First-principles data

## Ca2Au2PBi (space group P3m1), at 4 GPa
HSE06 hybrid DFT results
DOS within ~0.2 eV of E_F: 0.049 states/eV per atom

## Mg4Zn2In (space group R-3m)
optB86b-vdW results
DOS within ~0.2 eV of E_F: 0.386 states/eV per atom

## ZrCoSi (space group P4/nmm)
HSE06 hybrid DFT results
theoretical energy band gap: 0.00 eV

## CsRbK2CuAs2 (space group R3m)
BLYP results
theoretical energy band gap: 0.00 eV

## Mg2CdZnSe2S2 (space group C2)
PET-OMAD-S (machine-learned potential) results
isotropic shear modulus μ (Hill approximation): 17.65 GPa
polycrystalline Young's modulus (Hill): 47.89 GPa
highest Gamma-point phonon wavenumber of the calculated cell: 339.4 cm⁻¹
ΔH_mix relative to Mg2CdZnSe4 (I-42m) and Mg2CdZnS4 (I-42m): 3.871 meV/atom
ν_VRH: 0.357
longitudinal sound speed in the polycrystalline material: 4.504 km s⁻¹

## Ti3NbCN3 (space group P4mm)
DFT (PBEsol) results
DOS within ~0.2 eV of E_F: 0.380 states/eV per atom
isotropic shear modulus μ (Hill approximation): 199.7 GPa
polycrystalline Young's modulus (Hill): 490.8 GPa
elastic tensor component C11: 555.4 GPa
elastic tensor component C12: 220.5 GPa
elastic tensor component C13: 127.5 GPa

## H2InBr5 (space group P1), on the lattice of H2GaBr5
HSE06+D3(BJ) results
remark: without LO-TO splitting
highest Γ-point phonon frequency: 2440 cm⁻¹

## Co2GaAl (space group Fm-3m)
SOGGA results
lowest ω_opt(Γ) (< 0 if imaginary): 235.2 cm⁻¹